DFT results

- 3C-SiC [F-43m], Cu on C's site, neutral, 3 unpaired electrons: r2SCAN + T-matrix and Boltzmann transport (remark: this method missed its lab check; leaves out scattering by the defect's spin or reorientation; may not be converged in the phonon mesh) lattice thermal conductivity at 300 K (1e17 defects/cm³) 501 W/(m K), lattice thermal conductivity at 300 K (1e18 defects/cm³) 476 W/(m K), lattice thermal conductivity at 300 K (1e19 defects/cm³) 386 W/(m K), lattice thermal conductivity at 300 K (1e20 defects/cm³) 214 W/(m K)